Task: estimate the DFT (r2SCAN) result for an In atom (bonded to 6 O; 3.69 Å from the defect) at interstitial H (charge -1; as H on metal; nearest metals Ga at 1.6 Å, In at 2.1 Å, Ga at 2.9 Å, Ga at 3.3 Å and Ga at 3.7 Å) in amorphous In-Ga-Zn-O (In:Ga:Zn = 2:1:1) (remark: not checked against measurements; a learned potential made the glass; usually not the lowest form at this charge; includes a lasting rearrangement of the glass; without the cell's charged background, about 0.2 eV higher per unit of positive charge; with the core hole its sign may differ).
Answer: initial-state indium 1s core-electron binding energy minus its mean value in the film without defects -0.10 eV and initial-state ΔBE(In 1s) vs. the same atom without the defect -0.03 eV

Task: estimate the DFT (r2SCAN) result for nickel monoaluminide [Pm-3m] (shear plane (123), shear direction [-1-11], remaining stresses zero).
Answer: shear force per unit deformed area at 1.4% shear strain 0.73 GPa, shear force per unit deformed area at 3.5% shear strain 1.66 GPa, shear force per unit deformed area at 7% shear strain 3.03 GPa, shear force per unit deformed area at 10.5% shear strain 4.21 GPa, shear force per unit deformed area at 14% shear strain 5.02 GPa and shear force per unit deformed area at 17.5% shear strain 5.74 GPa